the aqueous cleavage of the Si-F bond of Si(OH)F2-F by acid hydrolysis with H3O⁺, 3 further explicit waters, etchant at 1 mol/L, associative path by LC-ωPBE-D3(BJ)/SMD//B3LYP-D4 (remark: this method missed its lab check; probably too high, as the hydronium must stay beside the bond) → largest free energy barrier at 25 °C measured from the reactants or any preceding minimum 77.0 kJ/mol, log₁₀(k_TST/s⁻¹) per bond (25 °C, [etchant] = 1 M) -0.7
water attack on cluster-modeled ScN (Sc(OH)2(H2O)-NHSc(OH)2(H2O)) with Sc-N bond rupture in aqueous solution, 3 further explicit waters, in pure water, hydrolysis by PBE0-D3(BJ)/SMD//B3LYP-D4 (remark: this method missed its lab check; the metal has fewer neighbors than in many solids, so may react far more easily than its film; the metal may hold too few waters; ωB97M-V's barriers on metals are below measured ones; forms with a further bridge, which can be much lower, were left out) → largest free energy barrier at 25 °C measured from the reactants or any preceding minimum 46.4 kJ/mol, log10(k_Eyring/s⁻¹) per bond at 25 °C in pure water 4.7
the aqueous cleavage of the Y-O bond of Y(OH)2(H2O)-OY(OH)2(H2O) (a cluster model of Y2O3) by OH⁻, 3 further explicit waters, etchant at 1 mol/L, hydrolysis by LC-ωPBE-D3(BJ)/SMD//B3LYP-D4 (remark: this method missed its lab check; the metal has fewer neighbors than in many solids, so may react far more easily than its film; the metal may hold too few waters; ωB97M-V's barriers on metals are below measured ones; forms with a further bridge, which can be much lower, were left out) → largest free energy barrier at 25 °C measured from the reactants or any preceding minimum 31.5 kJ/mol, log₁₀(k_TST/s⁻¹) per bond (25 °C, [etchant] = 1 M) 7.3
aqueous oxidation of the Si-Si bond of SiH3-SiH3 (a cluster model of silicon) by H2O2 with F⁻, 3 further explicit waters, etchant at 1 mol/L, its parts already together, multistep oxidation by r2SCAN-D4/SMD//B3LYP-D4 (remark: this method missed its lab check) → largest free energy barrier at 25 °C measured from the reactants or any preceding minimum 61.5 kJ/mol, log10 of the Eyring rate constant per bond (s⁻¹) at 25 °C and 1 M preassociated etchant 2.0
Si–O bond cleavage in Si(OSiH3)2F-OSiH3 (a cluster model of SiO2) by HCl in aqueous solution, 3 further explicit waters, etchant at 1 mol/L, its parts already together, a second alternative to the lowest path found, associative path by ωB97M-V/SMD//B3LYP-D4 (remark: this method missed its lab check) → largest free energy barrier at 25 °C measured from the reactants or any preceding minimum 92.5 kJ/mol
the aqueous cleavage of the Si-N bond of Si(NHSiH3)3-NH2 (a cluster model of silicon nitride) by H2F3⁻, 3 further explicit waters, etchant at 1 mol/L, associative path by LC-ωPBE-D3(BJ)/SMD//B3LYP-D4 (remark: this method missed its lab check; ωB97M-V's Si-N barriers are far below those from measured etch rates) → largest free energy barrier at 25 °C measured from the reactants or any preceding minimum 31.7 kJ/mol, log₁₀(k_TST/s⁻¹) per bond (25 °C, [etchant] = 1 M) 7.2
the aqueous cleavage of the Si-O bond of Si(OH)2-O in the ring Si(OH)2O(Si(OH)2O)3 (a cluster model of SiO2) by acid hydrolysis with H3O⁺, 3 further explicit waters, etchant at 1 mol/L, associative path by PBE0-D3(BJ)/SMD//B3LYP-D4 (remark: this method missed its lab check; probably too high, as the hydronium must stay beside the bond) → largest free energy barrier at 25 °C measured from the reactants or any preceding minimum 84.1 kJ/mol, log₁₀(k_TST/s⁻¹) per bond (25 °C, [etchant] = 1 M) -1.9
the aqueous cleavage of the Ge-Ge bond of GeH2(OH)-GeH3 (a cluster model of germanium) by HF, 3 further explicit waters, etchant at 1 mol/L, an alternative to the lowest path found, direct path with no adduct by ωB97M-V/C-PCM//B3LYP-D4 (remark: this method missed its lab check; ωB97M-V's barriers for Ge and SiGe are far above those from measured etch rates) → largest free energy barrier at 25 °C measured from the reactants or any preceding minimum 152.9 kJ/mol
Ge–O bond cleavage in GeH2(SiH3)-OH (a cluster model of SiGe) by HCl in aqueous solution, 3 further explicit waters, etchant at 1 mol/L, its parts already together, associative path by ωB97M-V/C-PCM//B3LYP-D4 (remark: this method missed its lab check) → largest free energy barrier at 25 °C measured from the reactants or any preceding minimum 22.1 kJ/mol, log10 of the Eyring rate constant per bond (s⁻¹) at 25 °C and 1 M preassociated etchant 8.9
the aqueous cleavage of the Si-C bond of SiF3-CH3 (a cluster model of a low-k organosilicate) by HF, 4 further explicit waters, etchant at 1 mol/L, associative path by PBE0-D3(BJ)/SMD//B3LYP-D4 (remark: this method missed its lab check) → largest free energy barrier at 25 °C measured from the reactants or any preceding minimum 141.3 kJ/mol, log₁₀(k_TST/s⁻¹) per bond (25 °C, [etchant] = 1 M) -12.0
Ga–N bond cleavage in Ga(OH)2(H2O)-NHGa(OH)2(H2O) (a cluster model of GaN) by HF in aqueous solution, 3 further explicit waters, etchant at 1 mol/L, a path on which the metal first binds the new group by PBE0-D3(BJ)/SMD//B3LYP-D4 (remark: this method missed its lab check; the metal has fewer neighbors than in many solids, so may react far more easily than its film; the metal may hold too few waters; ωB97M-V's barriers on metals are below measured ones; forms with a further bridge, which can be much lower, were left out) → largest free energy barrier at 25 °C measured from the reactants or any preceding minimum 45.4 kJ/mol, log₁₀(k_TST/s⁻¹) per bond (25 °C, [etchant] = 1 M) 4.8
cleavage of the Si–O bond by aqueous OH⁻ in the Si(OH)2F-OSi(OH)3 cluster model of SiO2, 3 further explicit waters, etchant at 1 mol/L, associative path by ωB97M-V/SMD//B3LYP-D4 (remark: this method missed its lab check) → largest free energy barrier at 25 °C measured from the reactants or any preceding minimum 41.1 kJ/mol, log₁₀(k_TST/s⁻¹) per bond (25 °C, [etchant] = 1 M) 5.6
Ge–Cl bond cleavage in Ge(OH)3-Cl via acid hydrolysis with H3O⁺ in water, 3 further explicit waters, etchant at 1 mol/L, an alternative to the lowest path found, associative path by ωB97M-V/C-PCM//B3LYP-D4 (remark: this method missed its lab check; probably too high, as the hydronium must stay beside the bond) → largest free energy barrier at 25 °C measured from the reactants or any preceding minimum 94.6 kJ/mol
aqueous cleavage of the B-N bond of B(NH2)(OH)-NHB(NH2)2 (a cluster model of boron nitride) by acid hydrolysis with H3O⁺, 3 further explicit waters, etchant at 1 mol/L, associative path by LC-ωPBE-D3(BJ)/SMD//B3LYP-D4 (remark: this method missed its lab check; probably overstates the barrier, as another protonated group would leave first) → largest free energy barrier at 25 °C measured from the reactants or any preceding minimum 47.7 kJ/mol, log₁₀(k_TST/s⁻¹) per bond (25 °C, [etchant] = 1 M) 4.4
the aqueous cleavage of the Si-N bond of Si(OH)3-NHSiH3 (a cluster model of silicon nitride) by HCl, 3 further explicit waters, etchant at 1 mol/L, its parts already together, associative path by ωB97M-V/SMD//B3LYP-D4 (remark: this method missed its lab check; ωB97M-V's Si-N barriers are far below those from measured etch rates) → largest free energy barrier at 25 °C measured from the reactants or any preceding minimum 44.0 kJ/mol, log10 of the Eyring rate constant per bond (s⁻¹) at 25 °C and 1 M preassociated etchant 5.1
aqueous Si–O bond cleavage by H2O, assisted by NH3, in the low-k organosilicate model cluster Si(OSiH3)2(CH3)-OSiH3, 3 further explicit waters, etchant at 1 mol/L, associative path by ωB97M-V/C-PCM//B3LYP-D4 (remark: this method missed its lab check) → largest free energy barrier at 25 °C measured from the reactants or any preceding minimum 80.5 kJ/mol, log₁₀(k_TST/s⁻¹) per bond (25 °C, [etchant] = 1 M) -1.3
H2SO4-assisted hydrolysis of the Si–O bond in the SiO2 cluster model Si(OH)2F-OSiH3 in aqueous solution, 3 further explicit waters, etchant at 1 mol/L, its parts already together, associative path by LC-ωPBE-D3(BJ)/SMD//B3LYP-D4 (remark: this method missed its lab check) → largest free energy barrier at 25 °C measured from the reactants or any preceding minimum 68.7 kJ/mol, log10 of the Eyring rate constant per bond (s⁻¹) at 25 °C and 1 M preassociated etchant 0.8
aqueous cleavage of the Si-N bond of Si(OPO(OH)2)(OH)2-NHSiH3 (a cluster model of nitride in phosphoric acid) by HF2⁻, 3 further explicit waters, etchant at 1 mol/L, an alternative to the lowest path found, associative path by PBE0-D3(BJ)/SMD//B3LYP-D4 (remark: this method missed its lab check; ωB97M-V's Si-N barriers are far below those from measured etch rates) → largest free energy barrier at 25 °C measured from the reactants or any preceding minimum 36.7 kJ/mol
breaking of the silicon-silicon bond in SiH(SiH3)2-SiH3 (a molecular model of silicon) by the HF2⁻ ion in water, 3 further explicit waters, etchant at 1 mol/L, associative path by DLPNO-CCSD(T)/CBS//B3LYP-D4 plus ωB97M-V/SMD solvation (remark: this method missed its lab check) → largest free energy barrier at 25 °C measured from the reactants or any preceding minimum 122.7 kJ/mol, log₁₀(k_TST/s⁻¹) per bond (25 °C, [etchant] = 1 M) -8.7
aqueous cleavage of the Si-O bond of Si(OH)3-OB(OH)3⁻ (a cluster model of borosilicate glass) by F⁻, 3 further explicit waters, etchant at 1 mol/L, an alternative to the lowest path found, associative path by LC-ωPBE-D3(BJ)/SMD//B3LYP-D4 (remark: this method missed its lab check; continuum solvation is poor at so high a charge) → largest free energy barrier at 25 °C measured from the reactants or any preceding minimum 93.5 kJ/mol
the aqueous cleavage of the Ga-As bond of Ga(OH)2(H2O)-AsH2 (a cluster model of GaAs) by H3PO4, 6 further explicit waters, etchant at 1 mol/L, a path on which the metal first binds the new group by ωB97M-V/C-PCM//B3LYP-D4 (remark: this method missed its lab check; the metal has fewer neighbors than in many solids, so may react far more easily than its film; the metal may hold too few waters; ωB97M-V's barriers on metals are below measured ones) → largest free energy barrier at 25 °C measured from the reactants or any preceding minimum 94.3 kJ/mol, log₁₀(k_TST/s⁻¹) per bond (25 °C, [etchant] = 1 M) -3.7
the aqueous cleavage of the Ge-N bond of Ge(OH)3-NHGeH3 (a cluster model of germanium oxynitride) by OH⁻, 3 further explicit waters, etchant at 1 mol/L, associative path by ωB97M-V/C-PCM//B3LYP-D4 (remark: this method missed its lab check) → largest free energy barrier at 25 °C measured from the reactants or any preceding minimum 34.9 kJ/mol, log₁₀(k_TST/s⁻¹) per bond (25 °C, [etchant] = 1 M) 6.7
Si-O bond breaking by H2O2(aq), without O-O scission, in SiO2 modeled as a Si(OSiH3)(OH)2-OSiH3 cluster, 3 further explicit waters, etchant at 1 mol/L, associative path by ωB97M-V/SMD//B3LYP-D4 (remark: this method missed its lab check) → largest free energy barrier at 25 °C measured from the reactants or any preceding minimum 82.2 kJ/mol, log₁₀(k_TST/s⁻¹) per bond (25 °C, [etchant] = 1 M) -1.6, log_10 of the second-order transition-state theory rate constant per bond in M⁻¹ s⁻¹ (25 °C, dilute limit) -1.6
aqueous cleavage of the Si-N bond of SiH-NH at a corner of the cage Si4(NH)6, whose other corners bear H (a cluster model of silicon nitride) by acid hydrolysis with H3O⁺, 3 further explicit waters, etchant at 1 mol/L, an alternative to the lowest path found, associative path by r2SCAN-D4/SMD//B3LYP-D4 (remark: this method missed its lab check; rough, as a constrained structure stands in for a saddle; a structure keeps a stray imaginary mode; ωB97M-V's Si-N barriers are far below those from measured etch rates) → largest free energy barrier at 25 °C measured from the reactants or any preceding minimum 9.7 kJ/mol
the aqueous oxidation of the Ga-As bond of Ga(OH)2(H2O)-AsH2 (a cluster model of GaAs) by Br2, 3 further explicit waters, etchant at 1 mol/L, multistep oxidation by r2SCAN-D4/SMD//B3LYP-D4 (remark: this method missed its lab check; rough, as its top isn't a saddle; the metal has fewer neighbors than in many solids, so may react far more easily than its film; the metal may hold too few waters; ωB97M-V's barriers on metals are below measured ones) → largest free energy barrier at 25 °C measured from the reactants or any preceding minimum 12.1 kJ/mol, log₁₀(k_TST/s⁻¹) per bond (25 °C, [etchant] = 1 M) 10.7
Si–N bond-breaking reaction between NH2O⁻ and a cluster mimicking silicon nitride (Si(OH)3-N(SiH3)2) under aqueous conditions, 3 further explicit waters, etchant at 1 mol/L, associative path by LC-ωPBE-D3(BJ)/SMD//B3LYP-D4 (remark: this method missed its lab check; ωB97M-V's Si-N barriers are far below those from measured etch rates) → largest free energy barrier at 25 °C measured from the reactants or any preceding minimum 80.1 kJ/mol, log₁₀(k_TST/s⁻¹) per bond (25 °C, [etchant] = 1 M) -1.2
aqueous SiF3-CH(SiH3)2 + HF reaction (Si-C cleavage, SiC or SiCO cluster model), 3 further explicit waters, etchant at 1 mol/L, associative path by LC-ωPBE-D3(BJ)/SMD//B3LYP-D4 (remark: this method missed its lab check) → largest free energy barrier at 25 °C measured from the reactants or any preceding minimum 148.8 kJ/mol, log₁₀(k_TST/s⁻¹) per bond (25 °C, [etchant] = 1 M) -13.3
aqueous cleavage of the Si-O bond of Si(CH=CH2)(OH)2-OSiH3 (a cluster model of a low-k film or a silane's monolayer) by H3PO4, 3 further explicit waters, etchant at 1 mol/L, an alternative to the lowest path found, associative path by r2SCAN-D4/SMD//B3LYP-D4 (remark: this method missed its lab check) → largest free energy barrier at 25 °C measured from the reactants or any preceding minimum 80.5 kJ/mol
breaking of the silicon-silicon bond in Si(SiH3)2(OH)-SiH3 (a molecular model of silicon) by the HF2⁻ ion in water, 6 further explicit waters, etchant at 1 mol/L, an alternative to the lowest path found, associative path by PBE0-D3(BJ)/SMD//B3LYP-D4 (remark: this method missed its lab check) → largest free energy barrier at 25 °C measured from the reactants or any preceding minimum 81.2 kJ/mol
cleavage of the Si–O bond by aqueous HF2⁻ in the Si(OH)3-OSiH3 cluster model of SiO2, no further explicit waters, etchant at 1 mol/L, associative path by ωB97M-V/C-PCM//B3LYP-D4 (remark: this method missed its lab check; with so few waters the separated reactants lie too high, so the etchant seems too reactive) → largest free energy barrier at 25 °C measured from the reactants or any preceding minimum 38.4 kJ/mol, log₁₀(k_TST/s⁻¹) per bond (25 °C, [etchant] = 1 M) 6.1
Si–O bond-breaking reaction of Si(SiH3)3-OH (a cluster representing silicon) with HF in water, 3 further explicit waters, etchant at 1 mol/L, associative path by DLPNO-CCSD(T)/CBS//B3LYP-D4 plus ωB97M-V/SMD solvation (remark: this method missed its lab check) → largest free energy barrier at 25 °C measured from the reactants or any preceding minimum 85.8 kJ/mol, log₁₀(k_TST/s⁻¹) per bond (25 °C, [etchant] = 1 M) -2.2
the aqueous cleavage of the Ga-P bond of Ga(OH)2(H2O)-PH2 (a cluster model of GaP) by water, no further explicit waters, etchant at 1 mol/L, hydrolysis by LC-ωPBE-D3(BJ)/SMD//B3LYP-D4 (remark: this method missed its lab check; the metal has fewer neighbors than in many solids, so may react far more easily than its film; the metal may hold too few waters; ωB97M-V's barriers on metals are below measured ones) → largest free energy barrier at 25 °C measured from the reactants or any preceding minimum 74.0 kJ/mol, log10(k_Eyring/s⁻¹) per bond at 25 °C in pure water -0.2